Computed values

Task: estimate the G₀W₀@r2SCAN result for Ge1 Sr2 Zn3 in Cm (start: r²SCAN).
Answer: hot-electron lifetime at 2 eV (G0W0) 5.4 fs, λ_IMFP of electrons at an energy of 2 eV (G0W0) 2.3 nm, τh at 2 eV (G₀W₀) 3.7 fs, G0W0 hole inelastic mean free path at 2 eV 1.6 nm and λ_IMFP of electrons at an energy of 5 eV (G0W0) 0.9 nm

Task: estimate the G₀W₀@r2SCAN result for Ni1 Ta3 Ti4 in Im3̄m.
Answer: hot-electron lifetime at 2 eV (G0W0) 3.8 fs, λ_IMFP of electrons at an energy of 2 eV (G0W0) 1.1 nm, λ_IMFP of electrons at an energy of 5 eV (G0W0) 0.4 nm, τh at 2 eV (G₀W₀) 3.9 fs and G0W0 hole inelastic mean free path at 2 eV 0.7 nm

Q: What does G₀W₀@r2SCAN give for Hg4In5Te in C2/m?
A: The hot-electron lifetime at 2 eV (G0W0) is 9.8 fs, the λ_IMFP of electrons at an energy of 2 eV (G0W0) is 9.9 nm, the λ_IMFP of electrons at an energy of 5 eV (G0W0) is 2.2 nm, the τh at 2 eV (G₀W₀) is 9.6 fs and the G0W0 hole inelastic mean free path at 2 eV is 6.4 nm.

Task: estimate the G₀W₀@r2SCAN result for Ga2 Ni2 Y1 in P4/nmm.
Answer: hot-electron lifetime at 2 eV (G0W0) 5.5 fs, λ_IMFP of electrons at an energy of 2 eV (G0W0) 3.28 nm, λ_IMFP of electrons at an energy of 5 eV (G0W0) 0.8 nm, τh at 2 eV (G₀W₀) 4.1 fs and G0W0 hole inelastic mean free path at 2 eV 0.4 nm

Q: What does G₀W₀@r2SCAN give for Be2 Ni1 in I4/mmm?
A: The hot-electron lifetime at 2 eV (G0W0) is 6.2 fs, the λ_IMFP of electrons at an energy of 2 eV (G0W0) is 6.0 nm, the λ_IMFP of electrons at an energy of 5 eV (G0W0) is 2.1 nm, the τh at 2 eV (G₀W₀) is 5.1 fs and the G0W0 hole inelastic mean free path at 2 eV is 1.0 nm.

Task: estimate the G₀W₀@r2SCAN result for B2 Co1 Mo2 in Immm.
Answer: hot-electron lifetime at 2 eV (G0W0) 6.9 fs, λ_IMFP of electrons at an energy of 2 eV (G0W0) 2.4 nm, λ_IMFP of electrons at an energy of 5 eV (G0W0) 0.8 nm, τh at 2 eV (G₀W₀) 4.5 fs and G0W0 hole inelastic mean free path at 2 eV 1.4 nm

Task: estimate the G₀W₀@r2SCAN result for Pb1 Pd1 Sr1 in Pnma (start: r²SCAN).
Answer: hot-electron lifetime at 2 eV (G0W0) 8.4 fs, λ_IMFP of electrons at an energy of 2 eV (G0W0) 2.7 nm, τh at 2 eV (G₀W₀) 6.7 fs, G0W0 hole inelastic mean free path at 2 eV 1.5 nm and λ_IMFP of electrons at an energy of 5 eV (G0W0) 0.6 nm

Q: What does G₀W₀@r2SCAN give for epsilon-Au₃In?
A: The hot-electron lifetime at 2 eV (G0W0) is 20.0 fs, the λ_IMFP of electrons at an energy of 2 eV (G0W0) is 20.8 nm, the λ_IMFP of electrons at an energy of 5 eV (G0W0) is 4.6 nm, the τh at 2 eV (G₀W₀) is 15.3 fs and the G0W0 hole inelastic mean free path at 2 eV is 12.7 nm.